At the r²SCAN+U+rVV10 level, Cl<sub>3</sub>FrV (P6<sub>3</sub>/mmc, #194) shows a V–Cl nearest-neighbor distance of 2.49 Å and a Fr–Cl nearest-neighbor distance of 3.65 Å. According to r²SCAN, NiPTe (Pmn21) has a Ni–P nearest-neighbor distance of 2.31 Å and a Ni–Te nearest-neighbor distance of 2.56 Å. According to r²SCAN+rVV10, AgBiIn (Immm, #71) has a shortest Ag–Ag bond length of 2.88 Å, a shortest In–In bond length of 2.89 Å and an Ag–Bi nearest-neighbor distance of 2.95 Å. At the r²SCAN+rVV10 level, Na<sub>3</sub>NpTe<sub>8</sub>Y<sub>3</sub> (R-3m, #166) shows an Y–Te nearest-neighbor distance of 3.07 Å, a Np–Te nearest-neighbor distance of 3.08 Å and a Na–Te nearest-neighbor distance of 3.20 Å. According to r²SCAN, K<sub>2</sub>NpO<sub>6</sub>Th (Fm-3m, #225) has a Np–O nearest-neighbor distance of 2.07 Å, a Th–O nearest-neighbor distance of 2.30 Å and a K–O nearest-neighbor distance of 3.09 Å. At the r²SCAN+rVV10 level, C<sub>10</sub>H<sub>8</sub>Br<sub>2</sub>N<sub>2</sub>Pd (C2/c, #15) shows a H–C nearest-neighbor distance of 1.08 Å, a N–C nearest-neighbor distance of 1.34 Å, a N–Pd nearest-neighbor distance of 2.04 Å and a Pd–Br nearest-neighbor distance of 2.43 Å. According to r²SCAN, NS<sub>4</sub>Y<sub>5</sub> (I4/mmm, #139) has an Y–N nearest-neighbor distance of 2.32 Å and an Y–S nearest-neighbor distance of 2.70 Å. According to r²SCAN, O<sub>13</sub>Te<sub>2</sub>W<sub>2</sub>Y<sub>2</sub> (P-1, #2) has a W–O nearest-neighbor distance of 1.74 Å, a Te–O nearest-neighbor distance of 1.85 Å and an Y–O nearest-neighbor distance of 2.26 Å. At the r²SCAN+U level, Cu<sub>2</sub>MnO<sub>6</sub>Pa (P1, #1) shows a Mn–O nearest-neighbor distance of 1.89 Å, a Cu–O nearest-neighbor distance of 1.91 Å and a Pa–O nearest-neighbor distance of 2.12 Å. At the r²SCAN level, Sc<sub>2</sub>TiZr<sub>4</sub> (R3m, #160) shows a Zr–Ti nearest-neighbor distance of 2.99 Å, a Sc–Zr nearest-neighbor distance of 3.19 Å, a shortest Zr–Zr bond length of 3.19 Å and a shortest Sc–Sc bond length of 3.22 Å. At the r²SCAN level, Ga<sub>2</sub>La<sub>5</sub>Sn (I4/mcm, #140) shows a shortest Ga–Ga bond length of 2.93 Å, a La–Ga nearest-neighbor distance of 3.22 Å and a La–Sn nearest-neighbor distance of 3.47 Å. At the r²SCAN+rVV10 level, RbSrVS4 (P21/m) shows a V–S nearest-neighbor distance of 2.14 Å, a Sr–S nearest-neighbor distance of 2.99 Å and a Rb–S nearest-neighbor distance of 3.39 Å.